{"formula": "methylated amorphous SiO2 (a model of SiOCH), with 2.8 Si-CH3 and 1.4 OH per nm²", "case": "reaction O-H* + HfCl4 → O-HfCl3* + HCl at a full inhibitor layer of acetic acid (bound by AcOH + OH* → C2H3O2* + H2O; 0.7 per nm²), 1.45 nm² cell, gas at 10 Pa", "xc": "transition-state theory on r²SCAN+rVV10", "remark": "not checked against measurements; one patch of a glass that a learned potential made; the slab may have a lower form; with estimated vibrations", "log10 of net reaction events per site per second at 150 °C, disregarding competing reactions": -3.1, "log10 of net reaction events per site per second at 250 °C, disregarding competing reactions": -2.5, "log10 of net reaction events per site per second at 350 °C, disregarding competing reactions": -2.1}